compound	symmetry	functional	K_0 [GPa]
yttrium bismuth scandium oxide YBi2ScO8	C2/c	r2SCAN+rVV10	140
Na2GeO3	Cmc21	PBEsol	56
LaYAl2O6	P21/m	r2SCAN	198
TaNb3Co2Si4	Pmm2	r2SCAN	222
barium nickel carbide BaNiC2	P4/nmm	r2SCAN	63
CsTi2W5Bi	P4/nmm	r2SCAN+rVV10	46
BeAl2Si34C36	Cm	r2SCAN	221
LaLuTeO6	P212121	r2SCAN	118
Y7ScO12	C2/c	r2SCAN	151
barium platinum zinc silicide Ba3Pt2ZnSi3	P-62m	r2SCAN	61
vanadium gallium carbide V4GaC3	P63/mmc	r2SCAN	237
gallium aluminum phosphide GaAlP2	Pna21	r2SCAN	89
monoclinic Sr2CaWO6	-	r2SCAN	127
NaHg11Zn5RuO18	P1	r2SCAN	35
Ta5Nb7 intermetallic	Cmmm	r2SCAN	187
TiGe3O6	R3	r2SCAN	38